Simulation summary

formula  method  remark  log10 k_fwd (s⁻¹) at 200 °C  log10 k_fwd (s⁻¹) at 300 °C  log10 k_fwd (s⁻¹) at 400 °C  log₁₀(k_−1/s⁻¹), reverse step, per site with θ = 1 for each reacting adsorbate, T = 300 °C  log10 of the reactive uptake coefficient per gas-surface collision at T = 300 °C
the reaction CH2NH* → CH2* + NH* on Si-terminated IrSi(011) (axes b < a < c)  harmonic transition-state theory on r²SCAN+rVV10//rev-vdW-DF2  the same calculation in rev-vdW-DF2 missed its lab check on barriers  -2.9  0.0  2.1  2.0  -1.4